{"formula": "NbRhNi", "sg": "Amm2", "case": "(010) surface, 7.2 Å film", "xc": "r2SCAN+rVV10", "surface energy [J/m²]": 3.00}
{"formula": "Bi1 La6 Se5(010)", "sg": "C2/m, No. 12", "case": "6.5 Å thick", "xc": "PET-OMAD-S (machine-learned potential)", "surface energy [J/m²]": 0.76}
{"formula": "As4 Cd1 Ge1 In2(100)", "sg": "I4̄2m, No. 121", "case": "6.0 Å thick", "xc": "MACE-MPA-0+D3(BJ) (machine-learned potential)", "surface energy [J/m²]": 0.89}
{"formula": "GaAlPAs", "sg": "P3m1", "case": "(11-20) surface, 3.9 Å film", "xc": "PBEsol+D3", "remark": "doubtful: it includes the strain energy of another functional's geometry", "surface energy [J/m²]": 0.81}
{"formula": "Pd1 Ta1(100)", "sg": "P4/nmm, No. 129", "case": "4.9 Å thick", "xc": "PBEsol", "surface energy [J/m²]": 2.74}
{"formula": "Pt3 W1(100)", "sg": "Pmmn, No. 59", "case": "4.5 Å thick", "xc": "r2SCAN", "surface energy [J/m²]": 1.92}
{"formula": "C1 Ti2 V1(112̄0)", "sg": "P6₃/mmc, No. 194", "case": "4.4 Å thick", "xc": "r2SCAN+rVV10", "surface energy [J/m²]": 2.58}
{"formula": "Sc2 Se1 Si1(112̄0)", "sg": "R3̄m, No. 166", "case": "5.7 Å thick", "xc": "r2SCAN+SOC", "surface energy [J/m²]": 1.48}